Compound	Space group	Case	Functional	Remark	Result
Cs4Mg2Cd2Sb3As	Fmm2, orthorhombic	pressurized to 1.5 GPa	PBE0	-	calculated lowest direct bandgap 1.637 eV
NbFeIrNi	Pmmm, orthorhombic	biaxial ε∥ = -3%, (001) plane	SCAN+rVV10	-	density of states within about 0.2 eV of the Fermi energy 0.429 states/eV per atom; mean magnitude of the group velocity on the Fermi surface 4.637 10⁵ m/s; spin polarization ratio near the Fermi energy -51.74 %; maximum local spin moment 2.072 μ_B
AgBiSiSe4	P1, triclinic	-	r²SCAN	doubtful	CBM effective mass 0.89 m_e
Cd4PbS3Te2	Cm	-	r²SCAN	-	volume 30.6 A^3/atom
Mg4Be3S6Se	R3m, rhombohedral	-	HSE06	-	calculated lowest direct bandgap 3.575 eV
CoAl5	P-3m1, trigonal	-	r2SCAN+SOC	-	magnetic moment per atom 0.12 μ_B/atom
Al5PAs2Sb2	I-4m2	on the lattice of Ga5PAs2Sb2	rSCAN	-	calculated lowest direct bandgap 1.199 eV
Cd8S6TeSe	Pm	-	PBEsol	-	CBM effective mass 0.10 m_e